{"formula": "Ge₃Si₃N₈", "sg": "P6̄", "xc": "DFT-PBE", "calculated lowest direct band-gap energy E_dir [eV]": 3.177}
{"formula": "RuPtS₄", "sg": "Cmmm", "case": "at 9 GPa", "xc": "DFT-PBEsol", "calculated band gap E_g [eV]": 0.00}